First-principles data

formula & space group & method & result \\
\hline
vanadium molybdenum silicide (VMoSi) & P$\bar{6}$2m & DFT-r2SCAN & ΔE$_f$ -0.4 eV per atom \\
Rb4Ac3PuS8 & R-3m & r2SCAN+rVV10 & mean atoms-in-molecules (AIM) basin volume for Rb 28.9 Å^3; mean atoms-in-molecules (AIM) basin volume for Ac 25.1 Å^3; mean atoms-in-molecules (AIM) basin volume for Pu 21.7 Å^3; mean atoms-in-molecules (AIM) basin volume for S 36.4 Å^3 \\
cesium potassium bismuth arsenide (Cs$_4$K$_2$BiAs) & P$\bar{6}$m2 & r2SCAN+rVV10 & m$_e$* 0.19 m0 \\
intermetallic Sc$_2$PdAl & P4/mmm & DFT-r2SCAN & average Bader charge of Sc 1.47 e; average Bader charge of Pd -1.76 e; average Bader charge of Al -1.17 e \\
Ag2MgAsSe4 & I-4 & r2SCAN+rVV10 & average Bader charge of Ag 0.33 e; average Bader charge of Mg 1.64 e; average Bader charge of As 0.64 e; average Bader charge of Se -0.74 e \\
Mg12PtIn3 & P4/mmm & DFT-r2SCAN & 5d-projected electron count per Pt site in the occupied bands 9.5; DOS-weighted average of E − E$_F$ over occupied Pt 5d states -3.20 eV; 5s-projected electron count per In site in the occupied bands 1.7; DOS-weighted average of E − E$_F$ over occupied In 5s states -5.58 eV; 5p-projected electron count per In site in the occupied bands 3.6; DOS-weighted average of E − E$_F$ over occupied In 5p states -2.50 eV \\
NaLi2LaBr6 & R3 & r2SCAN+rVV10 & V$_{zz}$(Na) 0.193 ×10²¹ V/m²; η of the EFG at Na 0.00; modulus of the sodium nuclear quadrupole coupling e²Qq/h 0.485 MHz; highest ν$_{NQR}$(Na) 0.242 MHz; V$_{zz}$(La) 3.67 ×10²¹ V/m²; η of the EFG at La 0.00 \\
CoMnP$_4$O$_{12}$ & C2/c & r2SCAN+U & average volume per atom 12 Å^3/atom \\